formula & symmetry & case & theory & result \\
\hline
Zr3InN & Pm-3m & -1% uniaxial strain along [001] & AM05 & uniaxial stress, positive in tension 0.102 GPa \\
SnGe4S3Te2 & R3m & +2.4% biaxial strain in the (0001) plane, other dimensions held & DFT (PBEsol) & hole mass (harmonic mean over directions) 0.184 m_e; energy relative to the unstrained cell 10.06 meV/atom; mean in-plane stress, positive in tension 2.940 GPa \\